crystal	system	method	Rh charge in Knizia's intrinsic atomic orbital scheme [e]	intrinsic atomic orbital charge on the ethylenediamine ligand [e]	mean IAO charge of the aqua ligands [e]	most positive IAO partial charge among the hydrogen atoms [e]
aqueous species Rh(C₂H₈N₂)(H₂O)₄³⁺	octahedral, singlet, ligand bound by 2 amine N; ligand, in any protonation state: ethylenediamine	ωB97M-V/SMD//B3LYP-D4 with no outer waters	1.31	0.81	0.22	0.454